First-principles data

Ga7CuBa2 [P4mm] | r²SCAN | formation energy from the elements -0.45 eV/atom
ZnNiFeO9P2 [Pnma] | r2SCAN+U | formation energy from the elements -1.95 eV/atom
Ba6Ag2Al [Fmmm] | r2SCAN+rVV10 | formation energy from the elements -0.15 eV/atom
Zn5Mo4 [I4/mmm] | r²SCAN | formation energy from the elements 0.04 eV/atom
TlSrIn2Br5 [Cmc21] | r2SCAN+rVV10 | formation energy from the elements -1.26 eV/atom
CuBa2F7 [C2/c] | r²SCAN | formation energy from the elements -3.13 eV/atom
Hf6Sb2As [P-62m] | r²SCAN | formation energy from the elements -0.62 eV/atom
C4H8N2O5 [Pnma] | r2SCAN+rVV10 | formation energy from the elements -0.75 eV/atom
Ga4In5Zn [C2/m] | r²SCAN | formation energy from the elements 0.09 eV/atom
ordered HfTe1.5S0.5 [C2/m] | r2SCAN+rVV10 | formation energy from the elements -1.16 eV/atom
C14H12O2 [P-1] | r2SCAN+rVV10 | formation energy from the elements -0.13 eV/atom
C15H18Cl2O3 [P-1] | r2SCAN+rVV10 | formation energy from the elements -0.26 eV/atom
NpYb2O6 [P4_2/mnm] | r2SCAN+U | formation energy from the elements -3.31 eV/atom
URbCs2Br8 [P2/m] | r2SCAN+rVV10 | formation energy from the elements -1.68 eV/atom
GaPt5Ni2Y2 [P4/mbm] | r²SCAN | formation energy from the elements -0.87 eV/atom
Pu3SrTl2O12 [P-1] | r2SCAN+U | formation energy from the elements -2.27 eV/atom
SnMg2AgSe4 [I-42m] | r2SCAN+rVV10 | formation energy from the elements -0.78 eV/atom
triclinic Mo4K2O13 | r²SCAN | formation energy from the elements -2.18 eV/atom
C9H9Br3N2O3 [P-1] | r2SCAN+rVV10 | formation energy from the elements -0.26 eV/atom
Ce6NiBr10 [P-1] | r2SCAN+rVV10 | formation energy from the elements -1.75 eV/atom
InPbSe2Br [P2_1/m] | r2SCAN+rVV10 | formation energy from the elements -0.72 eV/atom
Li15N8H9 [Pc] | r²SCAN | formation energy from the elements -0.57 eV/atom
Zr5Sb3N [P6_3/mcm] | r²SCAN | formation energy from the elements -1.05 eV/atom
La2PTe [R3m] | r2SCAN+rVV10 | formation energy from the elements -1.85 eV/atom
Ga2Cu4MnMg [P4/mmm] | r²SCAN | formation energy from the elements -0.13 eV/atom
Sc6Fe2Ag [Immm] | r²SCAN | formation energy from the elements -0.05 eV/atom
Cs2SiO4H2 [P-1] | r²SCAN | formation energy from the elements -2.00 eV/atom
TiSb2 [I4/mcm] | r²SCAN | formation energy from the elements -0.42 eV/atom
C13H9NOS [P2_1] | r2SCAN+rVV10 | formation energy from the elements -0.05 eV/atom
Rh6CrSc [P4/mmm] | r²SCAN | formation energy from the elements -0.38 eV/atom
YKP2S6 [P-1] | r²SCAN | formation energy from the elements -1.13 eV/atom
ZrY4Si3 [P-31m] | r²SCAN | formation energy from the elements -0.77 eV/atom